Simulation summary

Calculations on a freestanding sheet of GaInSe₂ with r2SCAN+D4 (remark: doubtful: the cell and its end members may not have kept one structure) yield a mixing energy relative to isostructural InSe and GaSe sheets of 10.94 meV per atom.